Formula	Symmetry	Method	B0 [GPa]
tetragonal Ni₂AuIn	P4/mmm	optPBE-vdW	137
monoclinic Sr₂YSbO₆	C2/m	PBEsol	143
cubic MgAu₂Al	Fm-3m	PBEsol	117
rhombohedral Mg₂AsSbO₆	R-3	PBEsol	138